Crystal, Case, Method, Remark, Result
Cl⁻ production by DEA to gas-phase MoOCl₂ with MoOCl as the neutral fragment, -, ωB97M-V//ωB97X-D3(BJ), not checked against measurements, thermochemical threshold energy at 0 K 0.82 eV
"Br-covered Au(100) at a coverage of 3.0 Br atoms/nm², starting from the clean surface", "removal of one surface atom as Au(g), cell area 1.34 nm²", r2SCAN+rVV10, not checked against measurements; an upper bound, "removal energy (at the easiest site found, with any ligands taken from the surface) 4.16 eV"